Relaxed structures from a DFT study of a C vacancy near the interface of Al2O3 on 4H-SiC(0001)

They can include metastable forms and reference structures, such as a clean host or a free molecule. Learned potentials proposed many of the starting structures, and made any amorphous part.

A periodic cell (Al50C74H4O81Si75, charge +2), relaxed in r2SCAN:
284
Lattice="11.0974 0 0 -0.4268 11.0892 0 0.2194 0.2714 24.2736" pbc="T T T"
C 8.172 0.79 0.125
C 10.32 3.075 0.232
C 7.309 3.74 0.216
C 4.276 4.433 0.179
C 6.479 6.651 0.227
C 0.435 8.203 0.205
C 5.579 9.622 0.182
C 0.054 0.086 0.296
C 5.168 1.514 0.32
C 3.427 7.506 0.297
C 8.672 8.909 0.259
C 2.586 10.469 0.295
C 2.207 2.33 0.383
C 1.287 5.232 0.382
C 9.455 5.975 0.428
Si 6.477 0.261 0.801
Si 8.6 2.516 0.793
Si 5.602 3.268 0.844
Si 4.735 6.184 0.77
Si 6.886 8.397 0.789
Si 0.453 1.836 0.888
Si 7.725 5.445 0.902
Si 1.698 7.013 0.87
Si 3.919 9.204 0.909
Si 0.869 9.893 0.883
Si 8.995 10.679 0.852
Si 3.486 1.069 0.987
Si 2.632 4.053 1.002
Si 9.91 7.697 0.983
Si 10.699 4.738 1.055
C 6.462 0.302 2.727
C 8.592 2.526 2.73
C 4.73 6.229 2.714
C 6.899 8.443 2.716
C 3.465 1.065 2.834
C 0.485 1.809 2.786
C 5.596 3.275 2.755
C 7.726 5.476 2.792
C 1.743 6.973 2.782
C 9.875 7.712 2.844
C 3.885 9.21 2.786
C 0.908 9.929 2.78
C 9.017 10.673 2.756
C 2.612 4.032 2.852
C 10.71 4.747 2.888
Si 1.749 0.563 3.417
Si 9.861 1.31 3.391
Si 6.884 2.035 3.363
Si 3.906 2.798 3.435
Si 8.989 4.241 3.431
Si 6.011 5.002 3.387
Si 3.04 5.767 3.413
Si 8.152 7.21 3.401
Si 5.179 7.954 3.357
Si 2.18 8.699 3.409
Si 10.292 9.448 3.411
Si 7.309 10.169 3.372
Si 4.338 10.919 3.412
Si 0.905 3.519 3.459
Si 0.053 6.485 3.456
C 1.752 0.568 5.317
C 9.863 1.319 5.298
C 6.874 2.047 5.28
C 3.894 2.796 5.325
C 0.906 3.527 5.34
C 9 4.262 5.324
C 6.013 5.013 5.293
C 3.037 5.76 5.318
C 0.049 6.487 5.34
C 8.149 7.225 5.305
C 5.169 7.965 5.276
C 2.181 8.703 5.312
C 10.291 9.453 5.308
C 7.303 10.179 5.28
C 4.319 10.926 5.304
Si 6.453 0.324 5.908
Si 3.463 1.067 5.925
Si 0.473 1.802 5.932
Si 8.571 2.54 5.923
Si 5.605 3.289 5.92
Si 2.614 4.031 5.938
Si 10.713 4.757 5.939
Si 7.72 5.501 5.922
Si 4.746 6.248 5.921
Si 1.756 6.981 5.932
Si 9.856 7.725 5.91
Si 6.869 8.461 5.911
Si 3.894 9.202 5.916
Si 0.901 9.932 5.923
Si 9.005 10.685 5.909
C 6.442 0.327 7.801
C 3.456 1.076 7.816
C 0.48 1.808 7.821
C 8.566 2.549 7.821
C 5.604 3.301 7.817
C 2.612 4.039 7.835
C 10.714 4.764 7.834
C 7.727 5.514 7.816
C 4.741 6.254 7.82
C 1.749 6.982 7.848
C 9.856 7.731 7.813
C 6.865 8.468 7.809
C 3.883 9.213 7.821
C 0.898 9.923 7.842
C 9.006 10.691 7.803
Si 8.136 0.82 8.431
Si 5.174 1.572 8.422
Si 2.188 2.314 8.445
Si 10.278 3.029 8.431
Si 9.429 6.003 8.437
Si 3.47 7.492 8.435
Si 0.457 8.201 8.361
Si 8.567 8.971 8.417
Si 10.719 11.172 8.432
Si 7.304 3.804 8.462
Si 4.324 4.528 8.452
Si 1.322 5.247 8.464
Si 6.45 6.743 8.453
Si 5.593 9.699 8.457
Si 2.601 10.449 8.455
O 0.41 8.038 10.209
C 8.119 0.813 10.329
C 5.181 1.591 10.297
C 10.262 3.035 10.316
C 9.451 6.036 10.32
C 6.447 6.747 10.346
C 3.425 7.51 10.327
C 8.594 8.975 10.296
C 10.721 11.173 10.308
C 2.194 2.337 10.366
C 7.316 3.83 10.396
C 4.321 4.531 10.366
C 1.315 5.267 10.398
C 5.584 9.695 10.377
C 2.592 10.47 10.359
Si 3.498 1.12 10.94
Si 0.467 1.833 10.902
Si 8.554 2.53 10.898
Si 1.761 6.975 10.926
Si 9.789 7.734 10.944
Si 8.995 10.697 10.902
Si 6.41 0.337 10.979
Si 5.614 3.299 10.955
Si 2.625 4.051 10.982
Si 10.674 4.759 10.968
Si 7.759 5.576 11.04
Si 4.742 6.269 10.955
Si 6.868 8.458 11.002
Si 3.87 9.219 10.967
Si 0.944 10.229 11.26
H 0.497 1.757 12.379
H 4.69 6.278 12.445
O 10.55 4.676 12.546
O 1.637 7.269 12.487
O 9.037 10.726 12.541
O 6.216 0.419 12.62
O 3.615 1.16 12.612
O 8.459 2.424 12.562
O 5.591 3.168 12.633
O 9.846 7.968 12.551
O 6.933 8.331 12.6
O 3.764 9.277 12.624
O 2.782 4.028 12.678
O 7.972 5.761 12.665
Al 3.999 2.785 13.574
Al 8.03 7.385 13.597
Al 4.303 10.902 13.556
Al 9.551 1.056 13.745
Al 6.917 2.286 13.715
Al 9.358 4.069 13.693
Al 2.207 8.465 13.688
Al 10.06 9.458 13.684
Al 2.624 5.184 14.131
O 10.33 2.604 14.156
O 10.46 11.115 14.378
O 7.967 0.996 14.609
O 5.063 1.724 14.607
O 7.714 3.733 14.57
O 2.889 6.931 14.645
O 8.696 8.82 14.619
O 0.577 8.944 14.583
O 2.787 10.139 14.586
O 3.978 4.219 14.816
O 2.025 1.604 14.859
Al 1.083 10.961 14.866
O 1.251 4.457 15.027
O 9.732 5.216 15.042
Al 0.7 2.713 15.099
O 5.238 10.338 15.133
O 7.561 6.776 15.256
Al 7.906 5.087 15.743
Al 6.707 11.143 15.797
Al 0.093 5.454 15.987
Al 3.892 9.569 16.08
Al 4.734 1.346 16.296
Al 8.136 8.338 16.253
Al 2.826 7.116 16.445
Al 4.465 4.342 16.508
O 0.936 6.905 16.456
Al 0.374 8.63 16.549
O 0.575 10.625 16.606
O 10.968 2.346 16.665
O 6.251 4.337 16.783
O 4.527 7.929 16.81
O 2.315 8.839 16.758
O 6.408 1.359 16.881
O 7.397 9.979 16.907
O 3.503 11.057 17.02
O 9.725 8.453 17.11
O 4.057 2.729 17.188
O 3.219 5.493 17.244
O 8.891 5.022 17.313
Al 0.246 0.9 17.595
O 0.34 4.71 17.648
Al 6.868 2.896 17.733
O 7.301 7.405 17.721
Al 10.048 3.538 17.781
Al 1.937 10.387 17.838
O 8.548 2.585 18.103
Al 5.629 7.729 18.209
O 1.873 1.03 18.36
Al 1.881 5.115 18.446
Al 8.64 6.419 18.375
Al 3.274 2.066 18.633
O 0.604 9.027 18.593
O 9.671 11.176 18.557
Al 7.134 10.268 18.694
O 5.551 9.435 18.869
Al 9.916 9.043 18.975
O 10.653 2.575 19.243
O 2.369 3.513 19.219
O 2.741 9.911 19.298
Al 9.158 1.415 19.417
O 6.159 3.423 19.37
O 9.833 7.2 19.399
O 7.375 0.772 19.543
O 4.607 1.143 19.49
O 5.355 6.419 19.512
O 8.197 9.252 19.609
O 1.702 6.408 19.669
Al 4.326 10.425 19.673
O 8.136 5.466 19.776
Al 1.789 8.392 19.84
Al 6.474 5.081 19.962
Al 1.003 2.822 20.159
Al 5.912 2.019 20.482
O 3.36 8.083 20.649
Al 9.45 6.27 20.927
O 10.211 9.668 20.941
O 1.536 1.34 21.034
Al 4.436 6.863 21.073
O 9.63 1.126 21.206
O 0.678 4.18 21.198
Al 1.523 5.807 21.437
Al 8.52 9.165 21.41
O 4.514 10.295 21.433
O 1.37 9.128 21.511
Al 10.746 11.315 21.493
O 4.425 2.535 21.608
O 3.427 5.442 21.6
O -0.05 6.851 21.719
O 8.298 7.375 21.716
O 7.216 2.32 21.792
O 6.445 5.127 21.792
O 5.739 7.86 21.849
O 9.259 4.683 22.023
O 7.271 10.342 21.964
Al 2.985 1.425 22.144
Al 3.028 9.317 22.058
Al 8.269 0.922 22.388
Al 7.667 3.941 22.525
Al 0.004 8.524 22.523
Al 5.757 9.579 22.492
Al 3.947 4.05 22.625
Al 6.895 6.771 22.574
Al 10.849 4.202 22.75
O 2.775 10.951 23.046
O 0.411 0.371 23.145
O 3.53 8.034 23.143
O 9.372 9.154 23.117
O 2.603 2.815 23.178
O 1.23 5.261 23.227
H 5.36 1.776 23.499
H 9.725 6.293 23.614

A periodic cell (Al50C74H4O81Si75, charge +3, net moment 1 μB), relaxed in r2SCAN:
284
Lattice="11.0974 0 0 -0.4268 11.0892 0 0.2194 0.2714 24.2736" pbc="T T T"
C 8.179 0.79 0.122
C 10.322 3.074 0.227
C 7.311 3.742 0.21
C 4.277 4.441 0.177
C 6.476 6.654 0.223
C 0.426 8.201 0.201
C 5.574 9.629 0.181
C 0.055 0.095 0.268
C 5.173 1.521 0.316
C 3.417 7.523 0.296
C 8.669 8.907 0.256
C 2.573 10.488 0.28
C 2.212 2.341 0.368
C 1.28 5.231 0.366
C 9.453 5.973 0.424
Si 6.484 0.261 0.807
Si 8.603 2.514 0.795
Si 5.611 3.271 0.849
Si 4.741 6.186 0.78
Si 6.884 8.393 0.796
Si 0.462 1.842 0.891
Si 7.725 5.443 0.904
Si 1.698 7.011 0.88
Si 3.927 9.208 0.926
Si 0.873 9.875 0.891
Si 8.993 10.666 0.861
Si 3.496 1.076 0.993
Si 2.644 4.056 1.006
Si 9.906 7.688 0.988
Si 10.696 4.731 1.058
C 6.463 0.306 2.727
C 8.593 2.529 2.728
C 4.728 6.235 2.715
C 6.898 8.447 2.717
C 3.466 1.069 2.833
C 0.487 1.811 2.782
C 5.596 3.279 2.754
C 2.61 4.036 2.85
C 7.724 5.479 2.791
C 1.74 6.975 2.782
C 9.873 7.712 2.842
C 3.882 9.216 2.79
C 0.905 9.932 2.774
C 9.02 10.675 2.755
C 10.71 4.748 2.887
Si 1.751 0.566 3.422
Si 9.862 1.313 3.395
Si 6.887 2.038 3.369
Si 3.909 2.801 3.441
Si 8.988 4.242 3.436
Si 6.013 5.004 3.394
Si 3.041 5.769 3.424
Si 8.151 7.21 3.409
Si 5.181 7.956 3.368
Si 2.18 8.699 3.417
Si 10.29 9.445 3.419
Si 7.31 10.171 3.378
Si 4.341 10.924 3.421
Si 0.904 3.521 3.464
Si 0.05 6.483 3.462
C 1.752 0.569 5.316
C 9.863 1.321 5.296
C 6.874 2.05 5.28
C 3.893 2.799 5.325
C 0.907 3.529 5.34
C 8.999 4.264 5.324
C 6.012 5.016 5.293
C 3.036 5.762 5.319
C 0.049 6.488 5.34
C 8.149 7.227 5.306
C 5.169 7.968 5.278
C 2.18 8.705 5.312
C 10.291 9.454 5.308
C 7.304 10.181 5.279
C 4.32 10.929 5.305
Si 6.454 0.327 5.915
Si 3.462 1.07 5.931
Si 0.473 1.804 5.936
Si 8.572 2.543 5.929
Si 5.605 3.292 5.926
Si 2.613 4.033 5.945
Si 10.712 4.758 5.945
Si 7.719 5.503 5.928
Si 4.745 6.25 5.928
Si 1.754 6.983 5.939
Si 9.856 7.727 5.917
Si 6.869 8.464 5.918
Si 3.894 9.205 5.923
Si 0.9 9.935 5.93
Si 9.006 10.688 5.915
C 6.442 0.329 7.802
C 3.455 1.078 7.816
C 0.48 1.809 7.82
C 8.566 2.551 7.821
C 5.604 3.304 7.818
C 2.612 4.041 7.836
C 10.714 4.766 7.834
C 7.726 5.516 7.817
C 4.741 6.256 7.821
C 1.748 6.984 7.848
C 9.856 7.733 7.814
C 6.864 8.47 7.81
C 3.883 9.216 7.822
C 0.897 9.925 7.842
C 9.006 10.693 7.803
Si 8.136 0.822 8.435
Si 5.174 1.574 8.425
Si 2.187 2.316 8.449
Si 10.278 3.031 8.434
Si 9.429 6.005 8.441
Si 3.47 7.494 8.439
Si 0.456 8.203 8.368
Si 8.566 8.973 8.421
Si 10.719 11.174 8.436
Si 7.303 3.806 8.466
Si 4.323 4.53 8.456
Si 1.322 5.248 8.468
Si 6.45 6.745 8.457
Si 5.592 9.702 8.461
Si 2.6 10.451 8.459
O 0.41 8.039 10.206
C 8.119 0.815 10.33
C 5.18 1.592 10.297
C 10.262 3.036 10.316
C 9.45 6.038 10.321
C 6.447 6.749 10.346
C 3.425 7.512 10.327
C 8.594 8.977 10.296
C 10.721 11.175 10.31
C 2.194 2.338 10.365
C 7.316 3.831 10.396
C 4.321 4.533 10.366
C 1.314 5.268 10.397
C 5.584 9.697 10.377
C 2.592 10.471 10.36
Si 3.498 1.122 10.941
Si 0.467 1.836 10.905
Si 8.555 2.532 10.9
Si 1.761 6.976 10.926
Si 9.788 7.735 10.945
Si 8.995 10.698 10.905
Si 6.411 0.339 10.981
Si 5.614 3.301 10.957
Si 2.624 4.053 10.983
Si 10.674 4.761 10.971
Si 7.758 5.578 11.042
Si 4.742 6.27 10.957
Si 6.867 8.461 11.004
Si 3.869 9.221 10.969
Si 0.945 10.233 11.264
H 0.498 1.759 12.381
H 4.69 6.28 12.447
O 10.549 4.676 12.548
O 1.635 7.27 12.485
O 9.038 10.727 12.542
O 6.217 0.422 12.621
O 3.613 1.161 12.612
O 8.461 2.425 12.563
O 5.591 3.169 12.633
O 9.847 7.97 12.55
O 6.93 8.335 12.601
O 3.763 9.278 12.625
O 2.78 4.028 12.677
O 7.969 5.764 12.665
Al 3.999 2.786 13.574
Al 8.027 7.387 13.597
Al 4.304 10.906 13.557
Al 9.552 1.056 13.748
Al 6.917 2.284 13.714
Al 9.359 4.065 13.695
Al 2.209 8.465 13.686
Al 10.059 9.459 13.683
Al 2.624 5.184 14.128
O 10.332 2.603 14.161
O 10.463 11.114 14.378
O 7.968 0.996 14.61
O 5.064 1.722 14.605
O 7.713 3.731 14.57
O 2.889 6.931 14.642
O 8.695 8.822 14.618
O 0.577 8.94 14.581
O 2.787 10.139 14.588
O 3.978 4.218 14.812
O 2.029 1.603 14.863
Al 1.086 10.963 14.863
O 1.252 4.455 15.026
O 9.729 5.215 15.045
Al 0.702 2.711 15.101
O 5.235 10.342 15.137
O 7.56 6.778 15.258
Al 7.904 5.087 15.738
Al 6.708 11.141 15.795
Al 0.094 5.452 15.98
Al 3.889 9.569 16.079
Al 8.137 8.337 16.249
Al 4.735 1.338 16.291
Al 2.826 7.114 16.44
Al 4.464 4.338 16.502
O 0.936 6.901 16.456
Al 0.375 8.626 16.526
O 0.578 10.618 16.604
O 10.972 2.34 16.67
O 6.248 4.339 16.78
O 4.527 7.931 16.806
O 2.313 8.835 16.759
O 6.407 1.354 16.884
O 7.396 9.978 16.91
O 3.503 11.053 17.03
O 9.729 8.454 17.106
O 4.058 2.724 17.182
O 3.22 5.49 17.24
O 8.88 5.009 17.315
Al 0.248 0.887 17.586
O 0.334 4.707 17.643
Al 6.872 2.898 17.717
O 7.307 7.405 17.723
Al 10.045 3.531 17.776
Al 1.934 10.375 17.84
O 8.548 2.57 18.098
Al 5.634 7.729 18.195
O 1.868 1.019 18.37
Al 1.878 5.109 18.43
Al 8.641 6.411 18.369
Al 3.272 2.059 18.62
O 0.601 9.032 18.603
O 9.677 11.173 18.566
Al 7.132 10.268 18.692
O 5.554 9.429 18.878
Al 9.911 9.035 18.954
O 2.37 3.508 19.212
O 10.643 2.584 19.256
O 2.748 9.888 19.297
Al 9.163 1.415 19.416
O 6.167 3.417 19.363
O 9.83 7.199 19.396
O 4.601 1.141 19.496
O 5.356 6.415 19.5
O 7.37 0.771 19.558
O 8.2 9.257 19.608
O 1.699 6.399 19.659
Al 4.325 10.428 19.663
O 8.137 5.466 19.78
Al 1.779 8.387 19.837
Al 6.476 5.073 19.949
Al 1.007 2.817 20.149
Al 5.934 2.006 20.462
O 3.33 8.058 20.676
Al 9.448 6.269 20.92
O 1.543 1.337 21.039
Al 4.439 6.85 21.044
O 10.207 9.65 20.962
O 9.639 1.11 21.211
O 0.693 4.171 21.203
Al 1.532 5.802 21.418
Al 8.51 9.162 21.403
O 4.498 10.29 21.433
O 1.362 9.155 21.513
Al 10.76 11.3 21.476
O 4.442 2.534 21.613
O 3.433 5.439 21.597
O -0.044 6.846 21.718
O 8.296 7.373 21.72
O 7.225 2.316 21.792
O 6.44 5.121 21.788
O 5.723 7.852 21.849
O 9.262 4.683 22.022
Al 3.023 9.31 22.047
O 7.262 10.336 21.968
Al 3.005 1.432 22.126
Al 8.271 0.915 22.378
Al 7.67 3.939 22.514
Al -0.01 8.526 22.5
Al 5.745 9.574 22.485
Al 3.967 4.052 22.613
Al 6.888 6.766 22.565
Al 10.85 4.2 22.738
O 0.409 0.378 23.145
O 9.362 9.156 23.123
O 2.765 10.957 23.058
O 2.615 2.816 23.178
O 1.234 5.263 23.228
O 3.526 8.056 23.163
H 5.367 1.784 23.496
H 9.723 6.291 23.61

A periodic cell (Al50C74H4O81Si75, charge +1, net moment 1 μB), relaxed in r2SCAN:
284
Lattice="11.0974 0 0 -0.4268 11.0892 0 0.2194 0.2714 24.2736" pbc="T T T"
C 8.172 0.786 0.124
C 10.322 3.071 0.23
C 7.309 3.737 0.214
C 4.275 4.429 0.179
C 6.479 6.647 0.224
C 0.435 8.2 0.205
C 5.578 9.619 0.181
C 0.054 0.082 0.296
C 5.167 1.509 0.321
C 3.426 7.504 0.295
C 8.671 8.905 0.26
C 2.585 10.466 0.295
C 2.207 2.327 0.384
C 1.287 5.23 0.384
C 9.455 5.971 0.428
Si 6.478 0.257 0.804
Si 8.6 2.511 0.793
Si 5.602 3.263 0.845
Si 4.735 6.181 0.771
Si 6.885 8.393 0.791
Si 0.453 1.831 0.89
Si 7.725 5.441 0.902
Si 1.698 7.01 0.873
Si 3.918 9.2 0.912
Si 0.868 9.889 0.887
Si 8.995 10.674 0.855
Si 3.485 1.065 0.991
Si 2.632 4.048 1.005
Si 9.909 7.693 0.985
Si 10.699 4.733 1.057
C 6.462 0.295 2.728
C 8.593 2.519 2.729
C 4.73 6.223 2.712
C 6.899 8.437 2.716
C 3.464 1.057 2.836
C 0.486 1.8 2.787
C 5.595 3.267 2.754
C 7.725 5.469 2.791
C 1.743 6.967 2.783
C 9.875 7.705 2.844
C 3.884 9.203 2.787
C 0.907 9.922 2.782
C 9.017 10.665 2.758
C 2.611 4.023 2.853
C 10.711 4.739 2.888
Si 1.748 0.554 3.427
Si 9.862 1.302 3.397
Si 6.884 2.027 3.367
Si 3.906 2.788 3.44
Si 8.988 4.233 3.433
Si 6.011 4.994 3.389
Si 3.04 5.759 3.417
Si 8.152 7.203 3.404
Si 5.179 7.947 3.361
Si 2.179 8.692 3.416
Si 10.293 9.44 3.419
Si 7.309 10.162 3.377
Si 4.337 10.911 3.418
Si 0.904 3.509 3.465
Si 0.053 6.477 3.459
C 1.751 0.554 5.325
C 9.864 1.308 5.3
C 6.874 2.036 5.28
C 3.893 2.782 5.327
C 0.906 3.514 5.343
C 8.999 4.251 5.322
C 6.012 5.001 5.291
C 3.037 5.747 5.316
C 0.049 6.476 5.338
C 8.148 7.215 5.302
C 5.169 7.955 5.275
C 2.18 8.693 5.316
C 10.292 9.443 5.314
C 7.304 10.169 5.283
C 4.319 10.915 5.307
Si 6.453 0.313 5.917
Si 3.462 1.054 5.94
Si 0.473 1.788 5.948
Si 8.571 2.528 5.928
Si 5.605 3.276 5.925
Si 2.614 4.017 5.944
Si 10.713 4.746 5.944
Si 7.719 5.49 5.924
Si 4.746 6.237 5.924
Si 1.756 6.969 5.937
Si 9.856 7.714 5.917
Si 6.87 8.45 5.916
Si 3.893 9.192 5.925
Si 0.9 9.919 5.947
Si 9.007 10.675 5.922
C 6.441 0.315 7.806
C 3.453 1.058 7.826
C 0.479 1.789 7.831
C 8.566 2.535 7.819
C 5.604 3.287 7.817
C 2.612 4.021 7.834
C 10.713 4.751 7.83
C 7.725 5.501 7.813
C 4.742 6.241 7.817
C 1.75 6.964 7.839
C 9.854 7.716 7.809
C 6.867 8.454 7.809
C 3.883 9.2 7.823
C 9.008 10.679 7.809
C 0.897 9.901 7.867
Si 8.136 0.807 8.44
Si 5.17 1.558 8.438
Si 10.277 3.017 8.44
Si 9.427 5.99 8.442
Si 3.466 7.478 8.435
Si 0.454 8.172 8.384
Si 8.57 8.959 8.423
Si 2.186 2.296 8.465
Si 7.305 3.79 8.462
Si 4.322 4.514 8.452
Si 1.323 5.229 8.464
Si 6.45 6.729 8.455
Si 5.593 9.684 8.46
Si 2.6 10.431 8.492
Si 10.721 11.153 8.474
O 0.384 7.905 10.173
C 8.116 0.803 10.335
C 5.18 1.587 10.31
C 10.258 3.035 10.311
C 9.439 6.022 10.322
C 6.446 6.733 10.347
C 3.413 7.493 10.323
C 8.603 8.963 10.298
C 10.708 11.184 10.339
C 2.192 2.324 10.381
C 7.318 3.82 10.387
C 4.322 4.52 10.358
C 1.318 5.239 10.387
C 5.589 9.676 10.372
C 2.626 10.472 10.379
Si 0.461 1.813 10.929
Si 8.557 2.523 10.898
Si 5.622 3.291 10.942
Si 4.735 6.258 10.949
Si 1.742 6.952 10.919
Si 9.807 7.721 10.939
Si 3.862 9.206 10.948
Si 9.006 10.691 10.902
Si 6.406 0.323 10.979
Si 3.485 1.099 10.975
Si 2.624 4.033 10.975
Si 10.673 4.745 10.957
Si 7.761 5.559 11.038
Si 6.875 8.446 11
Si 0.992 10.371 11.44
H 0.412 1.835 12.402
H 4.684 6.265 12.44
O 10.566 4.678 12.541
O 1.65 7.167 12.504
O 9.026 10.724 12.546
O 6.212 0.364 12.617
O 8.455 2.434 12.568
O 5.622 3.2 12.62
O 9.82 7.938 12.561
O 6.937 8.31 12.598
O 3.766 9.239 12.615
O 3.689 1.185 12.651
O 2.795 4.033 12.67
O 7.984 5.733 12.668
Al 4.297 10.846 13.506
Al 4.047 2.833 13.566
Al 8.068 7.386 13.578
Al 2.174 8.466 13.643
Al 9.543 1.081 13.734
Al 9.356 4.1 13.68
Al 10.053 9.477 13.661
Al 6.91 2.335 13.754
Al 2.61 5.228 14.086
O 10.311 2.632 14.181
O 10.429 11.13 14.4
O 7.964 1.023 14.614
O 5.154 1.867 14.644
O 7.725 3.762 14.585
O 2.886 6.964 14.646
O 8.7 8.835 14.613
O 0.558 8.938 14.578
O 2.784 10.13 14.571
O 3.973 4.278 14.799
Al 1.076 10.976 14.797
O 2.018 1.613 14.868
O 1.256 4.478 15.013
O 9.738 5.252 15.035
Al 0.701 2.732 15.089
O 5.212 10.398 15.13
O 7.569 6.795 15.25
Al 7.921 5.114 15.74
Al 6.704 11.165 15.791
Al 0.103 5.471 15.973
Al 3.869 9.593 16.062
Al 8.138 8.353 16.237
Al 4.748 1.361 16.276
Al 2.826 7.133 16.435
Al 4.461 4.357 16.488
O 0.935 6.921 16.459
Al 0.371 8.648 16.507
O 0.582 10.626 16.577
O 10.976 2.366 16.67
O 6.245 4.355 16.788
O 4.529 7.957 16.802
O 2.312 8.852 16.762
O 6.409 1.356 16.909
O 7.388 9.989 16.897
O 3.492 11.083 17.011
O 9.726 8.468 17.107
O 4.056 2.743 17.174
O 3.223 5.513 17.245
O 8.893 5.037 17.311
Al 0.246 0.89 17.547
O 0.342 4.727 17.639
Al 6.865 2.911 17.724
O 7.302 7.419 17.719
Al 10.051 3.553 17.778
Al 1.93 10.394 17.826
O 8.545 2.6 18.092
Al 5.629 7.747 18.197
O 1.856 1.036 18.354
Al 1.883 5.128 18.436
Al 8.641 6.434 18.369
O 9.669 11.203 18.541
Al 3.267 2.066 18.606
O 0.602 9.05 18.6
Al 7.136 10.287 18.685
O 5.557 9.448 18.872
Al 9.919 9.048 18.96
O 2.367 3.518 19.207
O 10.629 2.621 19.265
O 2.742 9.923 19.291
Al 9.162 1.438 19.409
O 6.162 3.433 19.37
O 9.833 7.212 19.398
O 7.377 0.786 19.548
O 4.601 1.154 19.487
O 5.357 6.432 19.508
O 8.204 9.271 19.601
O 1.702 6.415 19.669
Al 4.326 10.437 19.667
O 8.138 5.479 19.772
Al 1.789 8.406 19.834
Al 6.476 5.091 19.955
Al 1.003 2.83 20.148
Al 5.914 2.026 20.474
O 3.361 8.092 20.644
Al 9.45 6.276 20.923
O 10.212 9.675 20.945
O 1.533 1.347 21.033
Al 4.436 6.87 21.066
O 9.629 1.13 21.204
O 0.69 4.183 21.201
Al 1.523 5.813 21.434
Al 8.521 9.173 21.403
O 4.514 10.301 21.43
O 1.372 9.131 21.51
Al 10.745 11.322 21.491
O 4.427 2.539 21.61
O 3.431 5.448 21.599
O -0.053 6.854 21.719
O 8.295 7.382 21.709
O 7.215 2.324 21.792
O 6.45 5.133 21.787
O 5.737 7.864 21.849
O 9.261 4.687 22.02
O 7.27 10.345 21.962
Al 2.985 1.428 22.14
Al 3.029 9.32 22.056
Al 8.269 0.926 22.385
Al 7.668 3.945 22.523
Al 0.003 8.53 22.521
Al 5.756 9.584 22.49
Al 3.945 4.052 22.625
Al 6.895 6.775 22.571
Al 10.853 4.204 22.748
O 2.774 10.954 23.045
O 0.408 0.364 23.144
O 3.527 8.036 23.141
O 9.369 9.151 23.116
O 2.603 2.814 23.179
O 1.232 5.266 23.227
H 5.359 1.77 23.5
H 9.726 6.29 23.614
